| Compound | Symmetry | Method | Remark | Result |
|---|---|---|---|---|
| tetragonal K$_{2}$MnCl$_{4}$ (potassium tetrachloromanganate(II)) | #139 | r2SCAN+U | - | site magnetic moment (max.) 4.45 Bohr magnetons; magnetisation μ$_{0M}$ 0.00 T; min(E$_{non}$-FM) − E$_{FM}$ -34 meV per magnetic atom |
| orthorhombic Fr$_{9}$Mn$_{2}$O$_{2}$F$_{9}$ | #44 | r2SCAN+U | - | site magnetic moment (max.) 4.01 Bohr magnetons; magnetisation μ$_{0M}$ 0.00 T; min(E$_{non}$-FM) − E$_{FM}$ -50 meV per magnetic atom |
| CoZr4N4 | P4/nmm | r2SCAN meta-GGA | the magnetic order is undecided | site magnetic moment (max.) 1.77 Bohr magnetons; magnetisation μ$_{0M}$ 0.18 T; abs((N_↑ − N_↓)/(N_↑ + N_↓)) at E$_{F}$ 7 %; min(E$_{non}$-FM) − E$_{FM}$ 1 meV per magnetic atom |
| trigonal MnVSe$_{2}$ | #164 | r2SCAN meta-GGA | - | site magnetic moment (max.) 4.34 Bohr magnetons; magnetisation μ$_{0M}$ 0.00 T; min(E$_{non}$-FM) − E$_{FM}$ -154 meV per magnetic atom |
| cubic Cs$_{2}$NiVF$_{6}$ | #225 | r2SCAN+U | - | site magnetic moment (max.) 2.35 Bohr magnetons; magnetisation μ$_{0M}$ 0.38 T; min(E$_{non}$-FM) − E$_{FM}$ 5 meV per magnetic atom |
| cubic CdFeIn$_{4}$O$_{8}$ | #216 | r2SCAN+U | - | site magnetic moment (max.) 3.44 Bohr magnetons; magnetisation μ$_{0M}$ 0.00 T; min(E$_{non}$-FM) − E$_{FM}$ -2 meV per magnetic atom |
| rhombohedral CuFeO$_{3}$ | #148 | r2SCAN+U | - | site magnetic moment (max.) 3.82 Bohr magnetons; magnetisation μ$_{0M}$ 0.72 T |
| orthorhombic Ra$_{3}$BiMn$_{3}$N$_{3}$ | #69 | r2SCAN meta-GGA | - | site magnetic moment (max.) 3.55 Bohr magnetons; magnetisation μ$_{0M}$ 0.00 T; min(E$_{non}$-FM) − E$_{FM}$ -666 meV per magnetic atom |